Simulation summary

| Formula | Space group | Case | Theory | Remark | Result |
|---|---|---|---|---|---|
| rhombohedral C2O3Zr5 | R-3m, no. 166 | - | DFT (PBEsol) | - | crystal density 7.192 g/cc; mean nearest-neighbour distance 2.269 angstrom; unit cell dimension a 3.283 angstrom; lattice parameter c 39.19 angstrom; average distance from the O site to its 6 nearest neighbors 2.307 angstrom |
| rhombohedral LiNaO6Ta2 | R3, no. 146 | - | HSE06@PBE | - | calculated direct gap Eg,dir 6.482 eV |
| rhombohedral AlO3Sc | R3c, no. 161 | - | AM05 | doubtful | average electron effective mass 2.71 m_0 |
| rhombohedral Mg3O5Zn2 | R-3m, no. 166 | - | B3LYP+D3(BJ)-ATM | - | calculated direct gap Eg,dir 4.392 eV |
| orthorhombic Al3Ni3YZr2 | Ima2, no. 46 | - | DFT (PBEsol) | - | near-Fermi-level density of states (DOS, window half-width ≈ 0.4 eV) 0.592 states/eV per atom |
| rhombohedral CNTiV | R3m, no. 160 | - | DFT (PBEsol) | - | near-Fermi-level density of states (DOS, window half-width ≈ 0.2 eV) 0.408 states/eV per atom; mean Fermi velocity ⟨vF⟩ 4.424 10⁵ m/s |
| Zn2Sc2O5 | P63/mmc | -1.5% biaxial strain in the (11-20) plane | DFT (PBE) | - | unit cell dimension a 3.345 angstrom; lattice parameter c 22.78 angstrom; crystal density 4.458 g/cc; mean nearest-neighbour distance 1.999 angstrom; shortest bond length from Zn to its first coordination sphere 1.969 angstrom; maximum distance from Zn to its first-shell neighbors 2.043 angstrom |
| monoclinic In3S2SbSe4 | Cm, no. 8 | uniaxial [100] strain of +1% | PBE+D3(BJ) | - | directional harmonic mean hole mass ⟨1/mh*⟩⁻¹ 0.583 m_0; ΔE vs. the undeformed cell 0.391 meV atom⁻¹; uniaxial stress σ (positive in tension) 0.517 GPa |